Calculated properties

Boltzmann equation in r2SCAN run on Gd6WO12 (R-3) (remark: without scattering by spins) finished: ratio of κ_L in the most conductive direction to that in the least conductive at 300 K (Boltzmann transport, r²SCAN) = 1.28, lattice thermal conductivity along the least conductive direction at 300 K (BTE, r2SCAN) = 3.64 W/(m·K), average lattice thermal conductivity at 300 K from the Boltzmann transport equation with r2SCAN = 3.98 W/(m·K), average lattice thermal conductivity at 300 K for a grain size of 50 nm (r2SCAN) = 2.3 W/(m·K)
Boltzmann equation in r2SCAN+rVV10 run on Tm2SnTe (I41/amd) (remark: without scattering by electrons; metallic, and in good metals electrons carry most of the heat; the lattice part leaves out scattering by electrons, so may be too high) finished: ratio of κ_L in the most conductive direction to that in the least conductive at 300 K (Boltzmann transport, r²SCAN) = 1.58, lattice thermal conductivity along the least conductive direction at 300 K (BTE, r2SCAN) = 11.24 W/(m·K), r²SCAN+rVV10 κ_l,avg at T = 300 K = 15.6 W/(m·K)
Boltzmann equation in r2SCAN run on Ag2CrO2 (P-3m1) (remark: without scattering by electrons or spins; metallic, and in good metals electrons carry most of the heat; the lattice part leaves out scattering by electrons, so may be too high) finished: ratio of κ_L in the most conductive direction to that in the least conductive at 300 K (Boltzmann transport, r²SCAN) = 4.94, lattice thermal conductivity along the least conductive direction at 300 K (BTE, r2SCAN) = 3.80 W/(m·K), isotropic average of the lattice thermal conductivity at 300 K at the r2SCAN level = 13.76 W/(m·K)
Boltzmann equation in r2SCAN run on Mg3NiO4 (Pm-3m) (remark: without scattering by spins) finished: ratio of κ_L in the most conductive direction to that in the least conductive at 300 K (Boltzmann transport, r²SCAN) = 1.00, lattice thermal conductivity along the least conductive direction at 300 K (BTE, r2SCAN) = 39.43 W/(m·K), average lattice thermal conductivity at 300 K from the Boltzmann transport equation with r2SCAN = 39.43 W/(m·K)
Boltzmann equation in r2SCAN+rVV10 run on Ba2Ca2P2O (I4/mmm) finished: ratio of κ_L in the most conductive direction to that in the least conductive at 300 K (Boltzmann transport, r²SCAN) = 1.76, lattice thermal conductivity along the least conductive direction at 300 K (BTE, r2SCAN) = 3.00 W/(m·K), mean phonon Γ/ω (r2SCAN+vdW, 300 K) = 2.1 %, average lattice thermal conductivity at 300 K from the Boltzmann transport equation with r2SCAN = 4.53 W/(m·K)
Boltzmann equation in r2SCAN+rVV10 run on rock-salt MnTe (Fm-3m) (remark: without scattering by spins) finished: ratio of κ_L in the most conductive direction to that in the least conductive at 300 K (Boltzmann transport, r²SCAN) = 1.00, lattice thermal conductivity along the least conductive direction at 300 K (BTE, r2SCAN) = 3.20 W/(m·K), average lattice thermal conductivity at 300 K from the Boltzmann transport equation with r2SCAN = 3.20 W/(m·K); vs experiment: MnTe (P63/mmc): thermal conductivity 1.3 W/(m K) (298 K, stoichiometric)
Boltzmann equation in r2SCAN+rVV10 run on chalcopyrite AgInTe2 finished: ratio of κ_L in the most conductive direction to that in the least conductive at 300 K (Boltzmann transport, r²SCAN) = 1.09, lattice thermal conductivity along the least conductive direction at 300 K (BTE, r2SCAN) = 1.54 W/(m·K), mean phonon Γ/ω (r2SCAN+vdW, 300 K) = 5.0 %, average lattice thermal conductivity at 300 K from the Boltzmann transport equation with r2SCAN = 1.58 W/(m·K); vs experiment: thermal conductivity 0.8 W/(m K) (chalcopyrite, polycrystal, total thermal conductivity)
Boltzmann equation in r2SCAN run on RuAs4 (C2/m) (remark: without scattering by electrons) finished: ratio of κ_L in the most conductive direction to that in the least conductive at 300 K (Boltzmann transport, r²SCAN) = 1.54, lattice thermal conductivity along the least conductive direction at 300 K (BTE, r2SCAN) = 19.24 W/(m·K), isotropic average of the lattice thermal conductivity at 300 K at the r2SCAN level = 24.9 W/(m·K)
Boltzmann equation in r2SCAN+rVV10 run on ordered Cd0.5Zn0.5Se (P-4m2) finished: ratio of κ_L in the most conductive direction to that in the least conductive at 300 K (Boltzmann transport, r²SCAN) = 1.14, lattice thermal conductivity along the least conductive direction at 300 K (BTE, r2SCAN) = 6.05 W/(m·K), mean phonon Γ/ω (r2SCAN+vdW, 300 K) = 1.9 %, average lattice thermal conductivity at 300 K from the Boltzmann transport equation with r2SCAN = 6.63 W/(m·K)
Boltzmann equation in r2SCAN run on Mg2ZnTe3 (Cc) finished: ratio of κ_L in the most conductive direction to that in the least conductive at 300 K (Boltzmann transport, r²SCAN) = 1.12, lattice thermal conductivity along the least conductive direction at 300 K (r2SCAN) = 10.23 W/(m·K), mean relative spectral width of the phonon modes at 300 K from Boltzmann transport theory at the r²SCAN level = 0.88 %, average lattice thermal conductivity at 300 K from the Boltzmann transport equation with r2SCAN = 10.72 W/(m·K)
Boltzmann equation in r2SCAN+rVV10 run on Cd2TeSe (R3m) finished: ratio of κ_L in the most conductive direction to that in the least conductive at 300 K (Boltzmann transport, r²SCAN) = 1.00, lattice thermal conductivity along the least conductive direction at 300 K (BTE, r2SCAN) = 3.43 W/(m·K), mean phonon Γ/ω (r2SCAN+vdW, 300 K) = 3.2 %, average lattice thermal conductivity at 300 K from the Boltzmann transport equation with r2SCAN = 3.44 W/(m·K)
Boltzmann equation in r2SCAN run on Sc3CrO6 (R-3) (remark: without scattering by spins) finished: ratio of κ_L in the most conductive direction to that in the least conductive at 300 K (Boltzmann transport, r²SCAN) = 1.13, lattice thermal conductivity along the least conductive direction at 300 K (BTE, r2SCAN) = 17.35 W/(m·K), isotropic average of the lattice thermal conductivity at 300 K at the r2SCAN level = 18.8 W/(m·K)
Boltzmann equation in r2SCAN run on GdInO3 (P63cm) (remark: without scattering by spins) finished: ratio of κ_L in the most conductive direction to that in the least conductive at 300 K (Boltzmann transport, r²SCAN) = 1.13, lattice thermal conductivity along the least conductive direction at 300 K (r2SCAN) = 11.6 W/(m·K), average lattice thermal conductivity at 300 K from the Boltzmann transport equation with r2SCAN = 12.11 W/(m·K)
Boltzmann equation in r2SCAN run on Y2CSe (R-3m) (remark: without scattering by electrons) finished: ratio of κ_L in the most conductive direction to that in the least conductive at 300 K (Boltzmann transport, r²SCAN) = 1.03, lattice thermal conductivity along the least conductive direction at 300 K (BTE, r2SCAN) = 9.49 W/(m·K), isotropic average of the lattice thermal conductivity at 300 K at the r2SCAN level = 9.6 W/(m·K)
Boltzmann equation in r2SCAN run on hetaerolite (ZnMn2O4) (remark: without scattering by spins) finished: ratio of κ_L in the most conductive direction to that in the least conductive at 300 K (Boltzmann transport, r²SCAN) = 1.64, lattice thermal conductivity along the least conductive direction at 300 K (BTE, r2SCAN) = 12.27 W/(m·K), isotropic average of the lattice thermal conductivity at 300 K at the r2SCAN level = 17.48 W/(m·K)
Boltzmann equation in r2SCAN run on GdAlO3 perovskite (remark: without scattering by spins) finished: ratio of κ_L in the most conductive direction to that in the least conductive at 300 K (Boltzmann transport, r²SCAN) = 1.28, lattice thermal conductivity along the least conductive direction at 300 K (r2SCAN) = 8.60 W/(m·K), average lattice thermal conductivity at 300 K from the Boltzmann transport equation with r2SCAN = 9.90 W/(m·K)